Calculated properties

| compound | system | method | remark | result |
|---|---|---|---|---|
| Fe adatom on free-standing monolayer 2H-MoS2 | - | HSE06 | - | favored charge state with the Fermi energy at the gap centre 1 e; maximum stable defect charge q_max 1 e; minimum stable charge state 0.00 e |
| adsorbed layer of N atoms on Ru(0001) | A = 1.02 nm² | harmonic free energies on optB88-vdW//rev-vdW-DF2 | rough, and ignores reactions | equilibrium surface density of the adlayer, 200 °C, 10 Pa N2 3.9 per nm²; equilibrium surface density of the adlayer, 300 °C, 10 Pa N2 3.9 per nm²; equilibrium surface density of the adlayer, 400 °C, 10 Pa N2 3.9 per nm² |
| cubic dysprosium oxide | substitutional Ga impurity at the Dy site, at the 8a Wyckoff position with 6 O nearest neighbours, average distance 2.28 Å | r²SCAN with HSE06 band edges | such peaks were too low in GaN | PL band maximum ħω_max for radiative capture of a VBM hole in charge state -2 2.82 eV |
| one zirconium atom on an unsupported, defect-free monolayer of 1T-PtSe2 | - | rev-vdW-DF2 on r²SCAN+rVV10 geometries | not checked against measurements | out-of-plane migration barrier through the layer, starting at the deepest site 3.39 eV |